crystal; space group; system; functional; remark; result
pristine Rh(111); -; "Si atom (in SiH; bonded to H, and to 3 Rh of the surface) of reacted SiH2 (split into SiH (on Rh) and H (on Rh)), coverage 1.01 per nm²"; r2SCAN on r2SCAN+rVV10 geometries; other products may be lower; "ground-state Bader charge of Si 1.62 e; q_Bader(Si) with the core hole (hole charge included) 0.43 e; gain in QTAIM electron population of the adsorbate due to the core hole (exaggerates the charge transfer) 1.86"
free-standing (100) slab of cubic (Fm-3m) ZrO2 with 6 cation layers; -; with 1 H2O taken up on each face per 26 Å² cell; one-shot HSE06 on r2SCAN+rVV10 orbitals and geometries; "not checked against measurements; the film left that phase as it relaxed, and what it became depends on the search; sensitive to the arrangement of H; the k-mesh can miss a band edge"; "ionisation energy (mean of both faces) 7.61 eV; electron affinity averaged over both surfaces 2.11 eV; calculated bandgap energy (counting any surface states) 5.50 eV"
second transition state in the aqueous cleavage of the Si-Si bond of Si(SiH3)F2-SiH3 (a cluster model of silicon) by HF2⁻; -; "no further explicit waters, etchant at 1 mol/L, associative path; at this point: Si-Si breaks and H transfer"; ωB97M-V/SMD//B3LYP-D4; -; "Si–Si(leaving group) Wiberg bond index 0.41; partial charge on the central Si from IAO population analysis 1.51 e; IAO charge on the leaving Si -0.09 e"
SiGe (F-43m) at a substitutional Be doping level of 7.3×10²⁰ cm⁻³ (Si-site dopant fraction x = 3.12%); -; ordered alloy, periodic array of neutral dopants, at the undoped r2SCAN lattice; r2SCAN; the same calculation in HSE06 missed its lab check; SOC-induced change in optical effective mass (undoped host, rigid bands, same hole concentration) 5 %
amorphous phase of InGaZnO4; -; reaction In-O + NH3 → In-NH2 + H-O of one molecule with one In-O bond, at one 2.12 Å bond picked for a low transition state, with the attacked In bonded to 6 O, and the leaving O to 1 Zn and 2 In at angles of 116° and 138° to the bond; r2SCAN+rVV10; "a learned potential made the glass; other bonds change too"; "zero-point shift in the energy of the molecular precursor state at the bond (free gas and empty glass as reference) 0.16 eV; ZPE correction to the barrier measured from the separated reactants (free gas and empty glass) 0.04 eV; ZPVE contribution to the reaction energy ΔEr (w.r.t. the gas-phase reactant and guest-free glass) 0.13 eV"
diamond(111), with one H on each top C atom, after adsorbing 4.6 H per nm²; -; 0.88 nm² cell; r2SCAN+rVV10; a rebuilt layer, which a real surface needn't reach; "mean q_Bader(C) before modification, lifted surface C bonded to 1 added H atoms 0.02 e; mean Bader charge after the modification, lifted surface C bonded to 1 H of the added atoms -0.06 e; ⟨d_C–C⟩ of intact back bonds prior to surface modification (lifted surface C bearing 1 added H) 1.532 angstrom; C–C distance following modification, averaged over the intact back bonds of a lifted surface C carrying 1 added H 1.338 angstrom"
gas-phase formation of B(CH3)(OH)2 and CH4 from B(CH3)2(OH) and H2O by protonolysis; -; -; PW6B95-D3(BJ)//ωB97X-D3(BJ); -; reaction enthalpy ΔHr (298 K) -134.5 kJ mol⁻¹
amorphous Al2O3 on an amorphous InGa3Zn2O8 substrate; -; "O atom (bonded to 2 Al at 1.77 to 1.78 Å and 1 Ga at 1.83 Å; 2.4 Å from the defect's centre; 0.2 Å into the amorphous Al2O3 from the interface) at an O vacancy (charge 0; 1.9 Å into the amorphous Al2O3 from the interface) in a stack"; HSE06 ΔSCF; "atoms' shifts narrowly missed their lab check; one small model of the interface"; O 1s CLS vs. the same atom with the defect absent 0.24 eV
hafnon (hafnium orthosilicate); -; vanadium-for-Hf substitution, charge -2, spin 3/2, about C2v symmetry, nucleus: Si with 4 O at 1.60 to 1.64 Å, 3.49 Å from the atom with the most spin, mean of 2 alike; HSE06; -; "atomic spin population (Voronoi partitioning) 0.003 electrons; local p-channel spin population (PAW-sphere projection) 0.001 electrons; Nd↑ − Nd↓ in the atom's PAW sphere 0.001 electrons"
bilayer of H-MoSeTe (Se-Mo-Te from the bottom) on H-MoSeTe (Te-Mo-Se from the bottom) in AbA BaB stacking; -; sites lettered from the bottom, anions in capitals; rev-vdW-DF2 with spin-orbit coupling; not checked against measurements; "valence band maximum at the Γ point with respect to the top-surface vacuum level -4.405 eV; fraction of the VBM probability density in layer 1 from the bottom 50 %; fraction of the VBM probability density in layer 2 from the bottom 50 %; CBM at 0.55 of Γ→K vs. vacuum (top surface) -3.745 eV; fraction of the CBM probability density in layer 1 from the bottom 50 %; fraction of the CBM probability density in layer 2 from the bottom 50 %"
α-cristobalite SiO2(101) with 4.9 single silanols per nm²; -; band of the Si-O stretch of OH bonded to Hf and Si (one mode per cell) at the reacting site after the step Ge-O-H* + Hf(NMe2)4 → Ge-O-Hf(NMe2)3* + HNMe2 (earlier: GeCl4 binds at O-H and loses Cl as HCl, then H2O replaces the grafted group's Cl with OH, releasing HCl (three times)), 1.6 nm² cell; PBEsol; "not checked against measurements; the product may have lower forms; rough, from few k-points"; IR intensity per cell summed over both in-plane directions 81 km/mol
Ge(111) surface with each topmost Ge atom bonded to one H atom; -; etch step (*Ge)SiH2Cl + H2O(g) → *GeH + SiH2Cl(OH)(g) (H2O breaking the last Si-Ge back bond), 1.25 nm² cell; HSE06-D3(BJ)//r2SCAN+rVV10; r2SCAN+rVV10 missed its lab check on barriers; "ΔE‡ relative to the adsorbed reactants 1.24 eV; saddle-point energy relative to the separated-reactant asymptote 1.06 eV; backward activation energy Ea,b (adsorbed products as reference) 1.67 eV; overall Ea (max. rise from any state to a later one, incl. desorption) 1.24 eV"
atomic C adsorbed on Al-terminated γ-TiAl(110) precovered with 17.5 Al per nm²; -; 1.37 nm² cell; r2SCAN+rVV10//rev-vdW-DF2; "the same calculation in rev-vdW-DF2 missed its lab check on clean surfaces; the slab's lower magnetic state isn't used"; "formation energy referenced to gas-phase CH4 and H2 2.48 eV; coverage-induced change in adsorption energy from the clean surface (positive if weaker) 1.14 eV"
gallium(III) arsenide (GaAs); #216; Cd_Ga at the As core of the 30° Shockley partial dislocation, Burgers vector 1/6⟨112⟩, line along ⟨110⟩, glide plane (111), core structure: glide set, with its core atoms paired along the line, one defect per 16.0 Å of line; r2SCAN; "this method missed its lab check in Si; includes the potential of a charged line, which depends on the cell"; "segregation energy to the dislocation with EF at VBM + 0.1 eV, sign chosen so that positive means attraction 0.55 eV; segregation energy to the dislocation with EF at VBM + 0.65 eV, sign chosen so that positive means attraction 0.55 eV"
GaSb (F-43m) at a substitutional Be doping level of 2.7×10²⁰ cm⁻³ (Ga-site dopant fraction x = 1.56%); -; periodic array of neutral dopants, at the undoped r2SCAN+rVV10 lattice, no spin-orbit coupling; TASK on r2SCAN geometries; not checked against measurements; number of free holes contributed by each dopant atom 1
F in-diffusion saddle point for the Si termination of NiSi2(111); -; the most weakly bound atom of an adsorbed layer of 5.9 F atoms/nm² (3 per cell), with the others left on the surface, between its most stable site up to 2.58 Å deep and that 2.58 to 5.16 Å deep; rev-vdW-DF2; a whole plane shifted sideways, so it may depend on the slab's size; "h_F above the clean-surface top atomic plane -4.28 angstrom; shortest F–Si distance 1.77 angstrom; shortest F–Ni distance 2.15 angstrom; distance from F to its nearest F neighbor in the adlayer 6.89 angstrom; AIM atomic charge q_F -0.97 e"